| Formula | Space group | Case | Functional | Result |
|---|---|---|---|---|
| InGaSb2 | P3m1 | Si substituting for Sb (next to 3 Ga and 1 In), 1 in 18 | DFT (r2SCAN) | lattice parameter a 4.439 angstrom; unit-cell edge length c 7.368 angstrom; average of the 4 shortest interatomic distances from the doping site 2.506 angstrom; ΔV/V (per-atom volumes) -2.039 % |
| Zn2PI | R3m | - | DFT-PBEsol | lattice parameter a 4.030 angstrom; unit-cell edge length c 21.43 angstrom; density ρ 4.772 g/cm3; average nearest-neighbour interatomic distance 2.393 angstrom; min. internuclear distance 2.248 angstrom |
| Ta2W2GeSi7 | Cm | - | DFT (r2SCAN) | lattice parameter a 7.998 angstrom; cell length b 4.613 angstrom; unit-cell edge length c 9.195 angstrom |
| Fe4Ni | Fmmm | - | DFT-PBEsol | lattice parameter a 2.838 angstrom; cell length b 3.904 angstrom; unit-cell edge length c 19.56 angstrom; density ρ 8.647 g/cm3; average nearest-neighbour interatomic distance 2.410 angstrom; average distance d_avg from Fe to the 8 nearest atoms 2.416 angstrom |